DFT results

Zn on Si's site near the interface of pseudomorphic Si0.75Ge0.25 on Si(001), 2.0 Å deep on the Si side of interface 1, 4 Si bonds at the site by TASK (remark: one site in one model; one charge is only metastable; a charge may be bound only by the small cell; the same calculation in HSE06 missed its lab check) => trap energy E$_T$ − E$_V$ for the +1/0 transition, with respect to the Si$_{0.75}$Ge$_{0.25}$ valence band -0.27 eV
a Ge vacancy near the interface of HfO2/SiO2 on Si0.75Ge0.25(001) strained to Si, 1.7 Å into the Si0.75Ge0.25 from interface 4, the lower (001) face of Si0.75Ge0.25 against SiO2, at a site bonded to 4 Si by HISS (remark: one site in one model; one charge is only metastable; the defect moves or rebonds away from this site; its rebonding leaves an atom further out short of a bond; not converged with the cell's size; the same calculation in HSE06 missed its lab check) => trap energy E$_T$ − E$_V$ for the +2/+1 transition, with respect to the Si$_{0.75}$Ge$_{0.25}$ valence band -0.29 eV
(V_O + H) complex near the SiO$_2$/Si$_{0.75}$Ge$_{0.25}$(001) interface with Si$_{0.75}$Ge$_{0.25}$ coherently strained to Si, 1.8 Å deep in a-SiO$_2$, measured from interface 1 by HSE06 hybrid DFT (remark: one site in one model; its depth differs with its charge; this method missed its lab check) => trap energy E$_T$ − E$_V$ for the +1/0 transition, with respect to the Si$_{0.75}$Ge$_{0.25}$ valence band 0.45 eV, trap energy E$_T$ − E$_V$ for the 0/-1 transition, with respect to the Si$_{0.75}$Ge$_{0.25}$ valence band 0.78 eV